optB86b-vdW run on cubic CdTe, substitutional chlorine impurity at the tellurium site (ClTe), 1 in every 16 substituted (remark: doubtful: it includes the strain energy of another functional's geometry) finished: substitution energy = 0.08 eV
PET-OMat-S+D3(BJ) (machine-learned potential) run on In2Ga2SSe3 in P3m1, Co substituting for In (next to 1 Ga and 3 Se), 1 in 8 finished: substitution energy = 1.88 eV
PBEsol run on Ga₂Al₂N₃P in P3m1, #156, substitutional selenium impurity at the phosphorus site (SeP), 1 in every 4 substituted finished: substitution energy = 0.30 eV
LDA run on Tl3Al3Se5Te in Cm, Ge substituting for Al (site 3 of 3), 1 in 9 (remark: doubtful: it includes the strain energy of another functional's geometry) finished: substitution energy = 1.58 eV